First-principles data

Crystal & Case & Theory & Remark & Core-level Hf 4f7/2 binding energy (from the vacuum level of the adsorbate-free surface, calibrated to one measured line) [eV] \\
\hline
hydroxylated monoclinic HfO2(-111), with 2.3 terminal OH, 2.3 bridging OH and 2.3 H2O per nm² & surface Hf atom (bonded to 8 O; 2.2 Å below the adsorbate-free surface's top heavy atom) beside reacted XeF2 (split into Xe (with no bond to the surface) and 2 × F (on Hf)), coverage 0.76 per nm² & HSE06 ΔSCF on r2SCAN+rVV10 geometries & its lab check passed, but had no case like this; its calibration, in a metal, may not carry over; other products may be lower; less sure for a transition metal in a compound & 20.95 \\